an M-phase (P21/c) ZrO$_2$ ($\bar{1}$11) film with 8 layers of metal ions and vacuum on both sides (with 4 H2O taken up on each face per 44 Å² cell) was studied in r2SCAN+rVV10 (remark: not checked against measurements; some molecules are loosely bound and turn easily; sensitive to the arrangement of H; the k-mesh can miss a band edge), where its electron affinity (from the bulk band edge, face with the higher vacuum level) equals 1.49 eV and its electron affinity (from the bulk band edge, face with the lower vacuum level) equals 1.43 eV.